Calculated properties

the ilmenite-type MnGeO3 (10-11) surface (outermost layer O, subsurface Ge, from the bulk band edges) was studied in r2SCAN+U, where its electron affinity equals 4.40 eV.